At the r²SCAN+rVV10 level, Nb3Te4 (P63/m) shows an energy of formation of -0.56 eV per atom.